Relaxed structures from a DFT study of Hf(NEtMe)4 adsorbed on hydroxylated bixbyite In2O3(111), with 3.4 bridging OH per nm²

They can include metastable forms and reference structures, such as a clean host or a free molecule. Learned potentials proposed many of the starting structures, and made any amorphous part.

A slab (C12H44HfIn48N4O78), relaxed in r2SCAN+rVV10 with the first 49 atoms held:
187
Lattice="14.3236 0 0 -7.1618 12.4046 0 0 0 35" pbc="T T F"
H 4.276 0.312 5.001
H 11.913 3.546 5
H 5.291 8.563 5
H 0.086 6.326 5.257
H -1.729 9.163 5.256
H 1.632 9.319 5.257
O 4.125 0.157 5.938
O 12.12 3.493 5.937
O 5.232 8.755 5.94
O -0.043 6.332 6.211
O 1.694 9.202 6.211
O -1.659 9.272 6.21
O 3.449 5.996 6.622
O -3.696 6.417 6.621
O 0.241 12.394 6.621
O 8.838 3.029 6.812
O 5.363 3.233 6.812
O 7.277 6.14 6.812
O 10.528 0.131 6.859
O 2.008 3.218 6.858
O 8.942 9.053 6.859
In -1.904 5.331 7.169
In 3.492 8.091 7.17
In -1.595 11.385 7.169
In 3.666 1.933 7.328
In 7.031 1.986 7.265
In 10.812 2.209 7.328
In 9.084 5.096 7.264
In 5.364 5.319 7.264
In 7 8.26 7.328
In -0.003 8.269 7.389
In 1.7 5.216 7.525
In -3.497 8.32 7.525
In 1.79 11.269 7.525
In 0.347 2.245 7.673
In -5.394 10.978 7.673
In 5.04 11.583 7.672
O 1.87 0.644 7.817
O 12.826 1.298 7.816
O 6.782 10.46 7.818
O -0.257 4.351 8.133
O 3.517 10.007 8.134
O -3.268 10.448 8.133
O 5.279 0.783 8.196
O 11.002 4.181 8.196
O 5.197 7.437 8.195
O -1.653 7.294 8.305
O 1.667 7.327 8.305
O -0.021 10.185 8.306
O 7.325 2.246 9.328
O 5.459 4.936 9.325
O 8.727 5.195 9.337
O 10.55 1.839 9.541
O 3.473 2.355 9.521
O 7.459 8.207 9.518
O 1.935 4.902 9.692
O -3.902 8.275 9.69
O 1.962 11.643 9.703
O 0.299 2.031 9.841
O -5.555 11.142 9.837
O 5.247 11.644 9.849
In 12.55 1.346 10.145
In 6.889 10.187 10.149
In 2.05 0.872 10.161
In 5.386 1.314 10.182
In 10.505 4.039 10.207
In 5.574 7.07 10.203
In 0.007 4.154 10.311
In -3.578 10.334 10.304
In 3.551 10.298 10.338
In 7.165 4.124 10.367
In 3.811 4.235 10.45
In 8.766 1.186 10.489
In 1.789 6.963 10.483
In 8.91 6.98 10.461
In -2.054 7.39 10.456
In 0.289 10.456 10.465
O -0.283 6.263 10.789
O -1.603 9.533 10.77
O -1.923 3.39 10.936
O 1.873 9.028 10.858
O 5.21 9.042 10.924
O -3.273 12.392 10.943
O 6.85 0.061 11.046
O 10.849 5.918 11.131
O 3.77 6.414 11.107
O 5.609 3.036 11.389
O 8.892 3.28 11.385
O 6.999 6.022 11.377
O 1.632 0.983 12.306
O 12.687 0.953 12.276
O 7.233 10.469 12.277
O 0.274 3.959 12.49
O 3.325 4.073 12.452
O 9.037 7.461 12.466
O -3.887 10.187 12.471
O 3.57 10.64 12.492
O 9.068 0.775 12.57
O -1.863 7.625 12.796
O 0.343 10.314 12.8
O 1.499 7.006 12.855
In -1.783 9.691 12.943
In -0.332 6.05 12.967
In -1.673 3.067 13.095
In 5.402 9.427 13.077
In -3.734 12.345 13.096
In 7.136 0.071 13.154
In 2.082 9.144 13.225
In 7.165 12.377 13.223
In 3.516 6.059 13.297
In -3.659 6.337 13.325
In 10.939 0.16 13.363
In 1.887 2.935 13.465
In 8.958 2.946 13.458
In 5.204 3.178 13.453
In 7.287 6.284 13.451
In 8.766 9.28 13.455
O 3.897 8.105 13.683
O -1.991 5.061 13.784
O -1.862 11.629 13.758
O 7.029 2.107 13.909
O 8.96 5.032 13.897
O 5.478 5.227 13.903
O 3.663 1.838 14.038
O 10.901 2.258 13.983
O 6.946 8.294 14.044
O 5.508 11.392 14.294
O 0.015 1.934 14.395
O -5.477 11.403 14.4
O 2.208 4.746 14.705
O -4.079 8.128 14.699
H -0.323 8.99 14.866
O 2.52 11.91 15.07
H 9.234 0.33 15.293
H -0.136 1.927 15.346
H 5.288 11.199 15.262
H 1.537 7.056 15.392
H -5.427 11.526 15.354
H 2.423 4.685 15.64
H -4.242 7.968 15.633
N 1.664 9.175 15.633
H 0.005 11.407 15.729
H 3.142 7.671 15.751
C 0.194 9.238 15.81
C 2.089 7.799 15.979
H 5.153 8.35 15.984
C -0.317 10.563 16.342
H 10.12 1.587 16.367
H -1.408 10.588 16.352
H -0.123 8.448 16.502
H 8.36 1.72 16.625
H 6.769 10.104 16.704
H 11.941 0.676 16.798
H 6.416 12.4 16.817
Hf 2.75 10.793 16.891
N 4.864 10.964 16.877
H 1.927 7.575 17.036
C 5.357 8.527 17.042
C 9.327 1.486 17.113
C 5.395 12.284 17.219
H 6.129 7.815 17.339
C 5.837 9.944 17.274
H 0.033 10.736 17.367
H 4.458 8.317 17.627
N 9.312 0.179 17.765
H 9.503 2.292 17.831
H 12.617 0.036 18.306
H 0.718 8.459 18.287
H 6.104 10.081 18.335
N 2.344 9.711 18.614
H 7.618 0.81 18.851
C 8.579 0.296 19.026
C 1.347 8.784 19.116
H 4.078 10.72 19.279
H 1.177 11.702 19.379
H 1.85 7.877 19.495
C 3.324 10.019 19.648
H -0.205 10.127 19.848
H 9.549 2.071 19.877
H 3.851 9.112 19.983
C 9.342 1.03 20.129
C 0.421 9.311 20.215
H 10.295 0.535 20.322
H -0.24 8.509 20.549
H 2.876 10.488 20.534
H 8.76 1.028 21.054
H 0.969 9.668 21.087

A slab (C12H44HfIn48N4O78), relaxed in r2SCAN+rVV10 with the first 49 atoms held:
187
Lattice="14.3236 0 0 -7.1618 12.4046 0 0 0 35" pbc="T T F"
H 4.276 0.312 5.001
H 11.913 3.546 5
H 5.291 8.563 5
H 0.086 6.326 5.257
H -1.729 9.163 5.256
H 1.632 9.319 5.257
O 4.125 0.157 5.938
O 12.12 3.493 5.937
O 5.232 8.755 5.94
O -0.043 6.332 6.211
O 1.694 9.202 6.211
O -1.659 9.272 6.21
O 3.449 5.996 6.622
O -3.696 6.417 6.621
O 0.241 12.394 6.621
O 8.838 3.029 6.812
O 5.363 3.233 6.812
O 7.277 6.14 6.812
O 10.528 0.131 6.859
O 2.008 3.218 6.858
O 8.942 9.053 6.859
In -1.904 5.331 7.169
In 3.492 8.091 7.17
In -1.595 11.385 7.169
In 3.666 1.933 7.328
In 7.031 1.986 7.265
In 10.812 2.209 7.328
In 9.084 5.096 7.264
In 5.364 5.319 7.264
In 7 8.26 7.328
In -0.003 8.269 7.389
In 1.7 5.216 7.525
In -3.497 8.32 7.525
In 1.79 11.269 7.525
In 0.347 2.245 7.673
In -5.394 10.978 7.673
In 5.04 11.583 7.672
O 1.87 0.644 7.817
O 12.826 1.298 7.816
O 6.782 10.46 7.818
O -0.257 4.351 8.133
O 3.517 10.007 8.134
O -3.268 10.448 8.133
O 5.279 0.783 8.196
O 11.002 4.181 8.196
O 5.197 7.437 8.195
O -1.653 7.294 8.305
O 1.667 7.327 8.305
O -0.021 10.185 8.306
O 7.316 2.259 9.325
O 5.457 4.96 9.335
O 8.713 5.222 9.326
O 10.544 1.832 9.521
O 3.481 2.355 9.52
O 7.452 8.219 9.539
O 1.942 4.889 9.688
O -3.906 8.286 9.703
O 1.944 11.632 9.692
O 0.288 2.021 9.839
O 5.25 11.648 9.842
O -5.548 11.127 9.851
In 2.053 0.87 10.152
In 5.41 1.292 10.203
In 12.539 1.339 10.162
In 10.49 4.011 10.183
In 5.569 7.08 10.206
In 6.88 10.197 10.15
In -0.003 4.139 10.302
In -3.539 10.331 10.342
In 3.556 10.335 10.311
In 7.167 4.144 10.364
In 8.748 1.185 10.451
In 3.819 4.228 10.456
In 1.784 6.932 10.454
In 8.909 7 10.485
In -2.044 7.428 10.465
In 0.233 10.477 10.483
O -0.297 6.251 10.766
O 1.873 9.03 10.788
O -1.937 3.373 10.941
O 5.184 9.047 10.936
O -1.599 9.518 10.861
O -3.276 12.395 10.925
O 10.84 5.905 11.05
O 6.88 0.06 11.111
O 3.77 6.441 11.127
O 5.605 3.053 11.372
O 8.887 3.341 11.388
O 7.031 6.059 11.381
O 12.653 0.922 12.308
O 1.638 1.009 12.289
O 7.156 10.509 12.283
O 9.131 0.846 12.453
O 0.278 3.943 12.468
O 3.336 4.103 12.458
O -3.845 10.188 12.51
O 3.593 10.664 12.491
O 9.11 7.471 12.556
O 1.484 6.978 12.792
O -1.946 7.551 12.793
In -0.346 6.015 12.936
O 0.346 10.204 12.86
In 2.086 9.092 12.965
In -1.668 3.001 13.094
In 5.339 9.422 13.094
In -3.702 12.366 13.076
In 0.012 0.011 13.233
In 10.685 6.165 13.162
In -1.79 9.639 13.226
In 7.318 0.021 13.301
In 3.497 6.069 13.322
In 1.901 2.952 13.447
In 5.24 3.177 13.442
In 8.716 9.38 13.385
In 10.834 0.169 13.466
In 8.969 2.926 13.454
In 7.288 6.286 13.453
O -1.987 4.981 13.749
O -1.802 11.727 13.695
O 3.769 8.15 13.783
O 7.057 2.138 13.902
O 8.979 5.041 13.908
O 5.48 5.247 13.893
O 3.672 1.875 14.017
O 10.897 2.257 14.039
O 6.91 8.306 13.976
O -5.495 11.45 14.341
O 0.025 1.96 14.399
O 5.468 11.453 14.4
O 2.159 4.804 14.695
O 1.944 11.95 14.711
H -0.46 7.618 14.812
O -4.38 8.581 15.061
H -5.228 11.371 15.3
H -0.107 1.951 15.353
H 9.381 7.874 15.404
H 0.291 10.253 15.425
H 5.541 11.327 15.353
H 2.373 4.747 15.631
N -1.589 9.246 15.619
H 1.892 12.186 15.642
H -2.708 6.712 15.676
C -0.914 7.936 15.767
H -2.854 12.169 15.795
H -1.057 11.282 15.87
C -0.626 10.295 16.025
H 3.008 0.85 16.18
H -1.313 5.876 16.32
C -1.821 6.841 16.297
H -0.059 8.038 16.445
H 7.825 9.038 16.542
C 3.618 0.039 16.603
H 7.761 7.289 16.68
Hf -3.516 9.411 16.882
N -4.408 11.291 16.901
H -0.345 10.196 17.078
H -6.197 12.395 17.127
C 8.005 8.212 17.235
H -2.15 7.071 17.317
H 5.029 1.425 17.449
H 10.16 5.6 17.642
C -5.568 11.68 17.686
C 4.432 0.571 17.777
N 9.354 8.241 17.777
H -6.177 10.81 17.932
H 8.434 5.563 18.004
H 7.26 8.291 18.041
H -0.534 8.517 18.234
H -2.054 12.207 18.157
C 9.415 5.814 18.411
H 3.798 0.904 18.601
N -2.383 9.391 18.627
H -5.299 12.171 18.63
C 9.499 7.275 18.855
C -1.12 8.847 19.09
H 9.597 5.149 19.259
H -3.862 7.447 19.335
H -4.003 10.516 19.386
H -1.718 6.819 19.614
H 8.722 7.456 19.617
H -0.533 9.649 19.57
C -3.082 10.044 19.728
C -1.217 7.676 20.07
H -2.458 10.83 20.181
H -0.215 7.358 20.368
H -3.367 9.347 20.527
H -1.76 7.941 20.978

A slab (C12H44HfIn48N4O78), relaxed in r2SCAN+rVV10 with the first 49 atoms held:
187
Lattice="14.3236 0 0 -7.1618 12.4046 0 0 0 35" pbc="T T F"
H 4.276 0.312 5.001
H 11.913 3.546 5
H 5.291 8.563 5
H 0.086 6.326 5.257
H -1.729 9.163 5.256
H 1.632 9.319 5.257
O 4.125 0.157 5.938
O 12.12 3.493 5.937
O 5.232 8.755 5.94
O -0.043 6.332 6.211
O 1.694 9.202 6.211
O -1.659 9.272 6.21
O 3.449 5.996 6.622
O -3.696 6.417 6.621
O 0.241 12.394 6.621
O 8.838 3.029 6.812
O 5.363 3.233 6.812
O 7.277 6.14 6.812
O 10.528 0.131 6.859
O 2.008 3.218 6.858
O 8.942 9.053 6.859
In -1.904 5.331 7.169
In 3.492 8.091 7.17
In -1.595 11.385 7.169
In 3.666 1.933 7.328
In 7.031 1.986 7.265
In 10.812 2.209 7.328
In 9.084 5.096 7.264
In 5.364 5.319 7.264
In 7 8.26 7.328
In -0.003 8.269 7.389
In 1.7 5.216 7.525
In -3.497 8.32 7.525
In 1.79 11.269 7.525
In 0.347 2.245 7.673
In -5.394 10.978 7.673
In 5.04 11.583 7.672
O 1.87 0.644 7.817
O 12.826 1.298 7.816
O 6.782 10.46 7.818
O -0.257 4.351 8.133
O 3.517 10.007 8.134
O -3.268 10.448 8.133
O 5.279 0.783 8.196
O 11.002 4.181 8.196
O 5.197 7.437 8.195
O -1.653 7.294 8.305
O 1.667 7.327 8.305
O -0.021 10.185 8.306
O 7.304 2.244 9.327
O 5.435 4.946 9.322
O 8.707 5.209 9.316
O 10.551 1.838 9.519
O 3.476 2.33 9.533
O 7.443 8.22 9.513
O 1.939 4.882 9.685
O -3.895 8.291 9.693
O 1.935 11.647 9.694
O 0.292 2.018 9.841
O 5.26 11.645 9.845
O -5.529 11.122 9.863
In 2.054 0.859 10.169
In 5.4 1.289 10.206
In 12.54 1.343 10.162
In 10.504 4.043 10.198
In 5.551 7.077 10.203
In 6.893 10.187 10.164
In -0.005 4.138 10.304
In 3.566 10.337 10.307
In 8.755 1.206 10.45
In 7.153 4.139 10.352
In 8.902 6.991 10.428
In -3.53 10.317 10.358
In 3.807 4.222 10.454
In 1.772 6.931 10.454
In -2.054 7.406 10.472
In 0.239 10.502 10.472
O -0.294 6.246 10.764
O 1.878 9.033 10.775
O -1.935 3.377 10.944
O 5.193 9.042 10.944
O -1.584 9.52 10.856
O -3.258 12.373 10.992
O 10.826 5.923 11.102
O 3.751 6.432 11.13
O 6.841 0.074 11.17
O 5.589 3.055 11.359
O 8.882 3.338 11.359
O 6.978 6.031 11.36
O 12.659 0.932 12.305
O 1.643 1 12.293
O 7.195 10.484 12.301
O 9.147 0.861 12.442
O 9.005 7.509 12.414
O 0.268 3.954 12.472
O 3.324 4.084 12.46
O 3.61 10.666 12.477
O -3.75 10.161 12.586
O 1.468 6.997 12.803
O -1.907 7.562 12.771
O 0.372 10.298 12.776
In -0.365 6.018 12.947
In 2.104 9.111 12.939
In -1.688 3.043 13.107
In 5.364 9.416 13.105
In -3.693 12.313 13.128
In -1.672 9.604 13.19
In -7.144 12.403 13.221
In 7.348 0.047 13.324
In 3.482 6.069 13.323
In 10.628 6.317 13.276
In 10.862 0.184 13.428
In 1.883 2.932 13.433
In 8.982 2.963 13.424
In 5.221 3.191 13.417
In 7.268 6.304 13.42
In 8.76 9.311 13.441
O 7.059 2.14 13.848
O -2.026 5.026 13.763
O 3.776 8.153 13.771
O 8.934 5.054 13.876
O 5.459 5.248 13.89
O 3.68 1.831 14.004
O 10.89 2.267 14.038
O 6.913 8.306 14.038
O -1.795 11.636 14.117
O -5.463 11.425 14.334
O 0.007 1.964 14.374
O 5.482 11.45 14.389
O 2.172 4.773 14.689
O 2.004 11.925 14.68
O -4.301 7.967 14.756
H 0.849 8.645 14.879
H -5.021 11.557 15.226
H -0.089 1.95 15.333
H -0.886 7.134 15.299
H 0.709 10.356 15.293
H 5.554 11.326 15.342
H 9.485 7.571 15.452
N -1.07 9.234 15.492
H 2.319 4.753 15.638
C 0.397 9.356 15.604
H 1.986 12.229 15.591
H -2.491 7.703 15.77
H 4.709 1.398 15.942
C -1.428 7.877 15.909
H 6.19 2.327 15.957
H 2.004 1.519 16.14
H 8.254 1.251 16.407
H -4.313 9.397 16.41
Hf -1.873 11.156 16.354
C 5.599 1.614 16.545
N -3.964 11.467 16.634
H 0.799 0.403 16.823
N 6.381 0.41 16.798
H -5.767 10.318 16.755
H -1.157 7.675 16.945
C 1.05 9.03 16.948
H 2.112 9.274 16.873
C -4.693 10.244 16.987
C 1.682 1.009 17.052
C 7.727 0.734 17.229
H 0.977 7.971 17.196
H 1.101 12.204 17.436
H 5.274 2.11 17.471
C 2.822 0.137 17.563
H 3.678 0.783 17.764
H 1.399 1.76 17.795
H 0.605 9.605 17.76
H -2.808 8.632 17.99
H -4.603 10.015 18.054
H 7.451 2.65 18.215
N -1.649 10.383 18.284
C 7.821 1.652 18.45
H -4.609 12.101 18.533
H 8.864 1.752 18.754
C -2.21 9.127 18.753
H -0.121 11.615 19.026
H -1.421 8.422 19.064
H 7.25 1.267 19.294
C -0.941 11.005 19.398
H -2.862 9.269 19.628
H 4.964 0.328 19.726
H -0.477 10.22 20.016
C -1.834 11.87 20.286
H -2.7 11.308 20.642
H -1.288 12.233 21.161

A slab (C12H44HfIn48N4O78), relaxed in r2SCAN+rVV10 with the first 49 atoms held:
187
Lattice="14.3236 0 0 -7.1618 12.4046 0 0 0 35" pbc="T T F"
H 4.276 0.312 5.001
H 11.913 3.546 5
H 5.291 8.563 5
H 0.086 6.326 5.257
H -1.729 9.163 5.256
H 1.632 9.319 5.257
O 4.125 0.157 5.938
O 12.12 3.493 5.937
O 5.232 8.755 5.94
O -0.043 6.332 6.211
O 1.694 9.202 6.211
O -1.659 9.272 6.21
O 3.449 5.996 6.622
O -3.696 6.417 6.621
O 0.241 12.394 6.621
O 8.838 3.029 6.812
O 5.363 3.233 6.812
O 7.277 6.14 6.812
O 10.528 0.131 6.859
O 2.008 3.218 6.858
O 8.942 9.053 6.859
In -1.904 5.331 7.169
In 3.492 8.091 7.17
In -1.595 11.385 7.169
In 3.666 1.933 7.328
In 7.031 1.986 7.265
In 10.812 2.209 7.328
In 9.084 5.096 7.264
In 5.364 5.319 7.264
In 7 8.26 7.328
In -0.003 8.269 7.389
In 1.7 5.216 7.525
In -3.497 8.32 7.525
In 1.79 11.269 7.525
In 0.347 2.245 7.673
In -5.394 10.978 7.673
In 5.04 11.583 7.672
O 1.87 0.644 7.817
O 12.826 1.298 7.816
O 6.782 10.46 7.818
O -0.257 4.351 8.133
O 3.517 10.007 8.134
O -3.268 10.448 8.133
O 5.279 0.783 8.196
O 11.002 4.181 8.196
O 5.197 7.437 8.195
O -1.653 7.294 8.305
O 1.667 7.327 8.305
O -0.021 10.185 8.306
O 7.326 2.231 9.338
O 5.45 4.942 9.329
O 8.723 5.192 9.339
O 10.544 1.837 9.543
O 3.472 2.348 9.529
O 7.449 8.205 9.523
O 1.943 4.884 9.685
O -3.904 8.277 9.694
O 1.955 11.651 9.701
O 0.3 2.033 9.839
O -5.55 11.141 9.832
O 5.261 11.648 9.847
In 12.548 1.357 10.145
In 2.044 0.869 10.181
In 5.389 1.306 10.19
In 10.497 4.041 10.208
In 5.566 7.084 10.216
In 6.895 10.18 10.173
In 0 4.149 10.305
In -3.581 10.336 10.315
In 3.574 10.327 10.311
In 7.16 4.121 10.367
In 1.782 6.921 10.447
In 0.266 10.483 10.44
In 8.775 1.184 10.525
In 3.816 4.227 10.463
In 8.903 6.981 10.467
In -2.061 7.392 10.459
O -0.293 6.259 10.771
O 1.855 9.02 10.757
O -1.595 9.538 10.785
O -1.928 3.412 10.923
O 5.195 9.051 10.973
O -3.271 12.393 10.958
O 6.859 0.059 11.087
O 10.838 5.923 11.136
O 3.761 6.43 11.127
O 5.598 3.039 11.387
O 8.888 3.268 11.393
O 6.993 6.018 11.378
O 1.608 0.961 12.325
O 12.681 1.001 12.259
O 7.28 10.446 12.267
O 0.273 3.966 12.477
O 3.315 4.079 12.465
O 9.027 7.463 12.472
O -3.869 10.18 12.482
O 3.507 10.656 12.456
O 9.092 0.752 12.619
O 1.494 6.983 12.796
O -1.856 7.624 12.799
In 2.1 9.074 12.92
O 0.368 10.266 12.868
In -0.343 6.04 12.954
In -1.778 9.684 12.966
In -1.677 3.075 13.089
In -3.741 12.336 13.115
In 7.162 0.066 13.207
In 5.383 9.494 13.161
In 7.118 12.348 13.249
In 3.503 6.071 13.327
In 10.654 6.336 13.332
In 10.993 0.146 13.411
In 1.872 2.929 13.463
In 8.957 2.945 13.471
In 5.192 3.184 13.452
In 7.276 6.293 13.452
In 8.755 9.283 13.458
O -1.995 5.068 13.785
O 3.796 8.158 13.773
O -1.842 11.628 13.772
O 7.015 2.122 13.897
O 8.945 5.036 13.9
O 5.459 5.241 13.905
O 3.654 1.839 14.042
O 10.901 2.303 14.003
O 6.921 8.291 14.057
O 5.494 11.394 14.25
O 0.013 1.966 14.398
O -5.456 11.39 14.412
O 2.171 4.798 14.695
O -4.08 8.124 14.695
H 0.882 8.793 15.066
H -0.132 1.984 15.35
O 9.965 0.052 15.376
H -5.398 11.498 15.367
H 10.089 1.008 15.483
H 2.358 4.758 15.637
H -4.211 7.978 15.636
H -1.019 9.937 15.737
H 4.865 11.182 15.846
H 2.457 9.054 15.854
H 4.763 8.605 16.036
C 1.371 9.032 16.032
H 8.083 1.515 16.149
H -0.982 12.334 16.359
N 0.868 10.272 16.568
H 12.045 0.921 16.735
H 1.177 8.159 16.679
C -0.572 10.241 16.703
H 13.611 0.088 16.829
H 6.56 10.158 16.91
N 4.754 11.222 16.886
H 9.069 2.706 17.02
C 8.357 1.875 17.142
C 4.952 8.746 17.104
C -1.174 11.569 17.114
C 12.58 0.095 17.207
Hf 2.403 11.447 17.226
H -2.257 11.472 17.211
H 5.634 7.951 17.41
H -0.861 9.454 17.423
C 5.574 10.095 17.393
H 7.44 2.297 17.575
H 4.017 8.627 17.657
N 8.869 0.798 17.986
H -0.764 11.912 18.066
H 12.61 0.258 18.285
H 5.723 10.233 18.465
H 1.347 8.925 18.708
N 2.675 10.501 19.054
H 9.578 3.186 19.273
C 8.783 1.158 19.397
H 7.756 1.491 19.621
H 10.788 1.945 19.617
C 1.832 9.42 19.553
H 4.265 11.716 19.704
C 9.759 2.255 19.814
H 8.96 0.265 19.994
H 2.461 8.658 20.044
H 0.07 10.577 20.028
C 3.66 10.873 20.047
H 4.342 10.041 20.286
C 0.746 9.878 20.525
H 9.664 2.467 20.882
H 0.16 9.027 20.88
H 3.205 11.189 20.997
H 1.166 10.378 21.399

A slab (C12H44HfIn48N4O78), relaxed in r2SCAN+rVV10 with the first 49 atoms held:
187
Lattice="14.3236 0 0 -7.1618 12.4046 0 0 0 35" pbc="T T F"
H 4.276 0.312 5.001
H 11.913 3.546 5
H 5.291 8.563 5
H 0.086 6.326 5.257
H -1.729 9.163 5.256
H 1.632 9.319 5.257
O 4.125 0.157 5.938
O 12.12 3.493 5.937
O 5.232 8.755 5.94
O -0.043 6.332 6.211
O 1.694 9.202 6.211
O -1.659 9.272 6.21
O 3.449 5.996 6.622
O -3.696 6.417 6.621
O 0.241 12.394 6.621
O 8.838 3.029 6.812
O 5.363 3.233 6.812
O 7.277 6.14 6.812
O 10.528 0.131 6.859
O 2.008 3.218 6.858
O 8.942 9.053 6.859
In -1.904 5.331 7.169
In 3.492 8.091 7.17
In -1.595 11.385 7.169
In 3.666 1.933 7.328
In 7.031 1.986 7.265
In 10.812 2.209 7.328
In 9.084 5.096 7.264
In 5.364 5.319 7.264
In 7 8.26 7.328
In -0.003 8.269 7.389
In 1.7 5.216 7.525
In -3.497 8.32 7.525
In 1.79 11.269 7.525
In 0.347 2.245 7.673
In -5.394 10.978 7.673
In 5.04 11.583 7.672
O 1.87 0.644 7.817
O 12.826 1.298 7.816
O 6.782 10.46 7.818
O -0.257 4.351 8.133
O 3.517 10.007 8.134
O -3.268 10.448 8.133
O 5.279 0.783 8.196
O 11.002 4.181 8.196
O 5.197 7.437 8.195
O -1.653 7.294 8.305
O 1.667 7.327 8.305
O -0.021 10.185 8.306
O 7.315 2.241 9.329
O 5.446 4.946 9.327
O 8.72 5.212 9.328
O 10.552 1.844 9.526
O 3.481 2.34 9.526
O 7.446 8.216 9.524
O 1.942 4.885 9.688
O -3.907 8.279 9.69
O 1.957 11.643 9.69
O 0.293 2.025 9.845
O -5.559 11.137 9.847
O 5.26 11.646 9.846
In 2.057 0.87 10.169
In 5.413 1.277 10.208
In 12.539 1.347 10.165
In 10.504 4.049 10.206
In 5.561 7.073 10.207
In 6.885 10.184 10.169
In 0.002 4.142 10.311
In -3.583 10.331 10.316
In 3.572 10.334 10.312
In 7.161 4.133 10.359
In 8.762 1.196 10.465
In 3.817 4.216 10.46
In 1.786 6.927 10.454
In 8.9 6.989 10.462
In -2.06 7.394 10.454
In 0.265 10.487 10.456
O -0.292 6.258 10.775
O 1.886 9.024 10.778
O -1.606 9.529 10.78
O -1.93 3.394 10.946
O 5.189 9.038 10.95
O -3.263 12.376 10.952
O 6.874 0.045 11.139
O 10.841 5.931 11.134
O 3.762 6.428 11.134
O 5.602 3.041 11.37
O 8.887 3.327 11.373
O 6.991 6.029 11.373
O 1.652 0.977 12.304
O 12.653 0.952 12.299
O 7.184 10.477 12.306
O 9.134 0.839 12.467
O 0.273 3.961 12.488
O 3.325 4.076 12.46
O 9.017 7.49 12.463
O -3.881 10.19 12.501
O 3.597 10.659 12.485
O 1.49 6.976 12.822
O -1.868 7.622 12.814
O 0.366 10.203 12.814
In -0.354 6.035 12.952
In 2.109 9.086 12.958
In -1.768 9.689 12.959
In -1.676 3.044 13.105
In 5.36 9.431 13.114
In -3.689 12.331 13.117
In 7.16 12.402 13.22
In 7.328 0 13.33
In 3.499 6.053 13.328
In 10.647 6.34 13.323
In 8.962 2.945 13.442
In 5.242 3.167 13.437
In 7.283 6.286 13.442
In 10.848 0.167 13.46
In 1.893 2.925 13.454
In 8.742 9.303 13.472
O -2.005 5.047 13.785
O 3.787 8.146 13.788
O -1.79 11.609 13.797
O 7.054 2.116 13.897
O 8.956 5.042 13.893
O 5.47 5.234 13.899
O 3.693 1.839 14.015
O 10.89 2.264 14.034
O 6.904 8.293 14.041
O 0.052 1.946 14.392
O -5.512 11.412 14.41
O 5.458 11.483 14.377
O 2.207 4.763 14.733
O -4.131 8.082 14.711
O 1.928 11.898 14.708
H -0.075 1.958 15.362
H 5.6 11.449 15.356
H -5.523 11.593 15.373
H 2.542 4.661 15.63
H -4.288 7.891 15.64
H 1.864 12.104 15.645
H 11.942 2.274 16.068
H -1.468 3.771 16.067
H 3.48 0.511 16.198
H 5.941 9.264 16.151
H 2.242 1.728 16.339
H -4.376 9.9 16.463
H 7.494 9.929 16.628
C 12.533 2.934 16.702
H 3.914 10.474 16.662
H 10.935 0.553 16.851
C 2.734 0.921 16.884
C 6.454 9.825 16.941
H -3.008 10.927 16.859
H 0.889 3.655 16.998
N 5.847 11.137 17.166
N -0.649 2.237 17.284
C -3.842 10.37 17.29
N -5.402 12.337 17.329
H 11.868 3.349 17.469
C 4.429 10.99 17.487
H 3.278 1.361 17.735
C 3.762 12.329 17.745
C 0.35 3.165 17.826
H 6.427 9.204 17.849
Hf -0.19 0.329 17.854
H -3.424 9.582 17.92
H 2.722 12.19 18.045
C -4.768 11.266 18.104
H -0.802 4.967 18.182
H 1.114 2.585 18.372
H 4.314 10.341 18.371
H 11.414 0.473 18.56
H -5.553 10.645 18.555
C -0.211 4.245 18.745
H -4.207 11.705 18.945
H 0.604 4.785 19.23
H -0.853 3.818 19.518
H 6.401 10.535 19.732
N 14.101 0.16 19.883
H -0.002 2.159 20.422
C 6.711 11.263 20.487
H 2.275 1.18 20.567
C 0.131 1.171 20.867
H 7.604 10.857 20.98
H 5.912 11.311 21.241
C 1.563 1.059 21.387
H -0.571 1.119 21.713
H 1.75 0.09 21.853
H 1.764 1.832 22.133
